Simulation summary

Sb4TeS5 in Pmn21, No. 31, carriers: electrons
functional: HSE06 without spin-orbit coupling, at 300 K
density-of-states mass of the electrons in HSE06 without spin-orbit coupling: 1.89 mₑ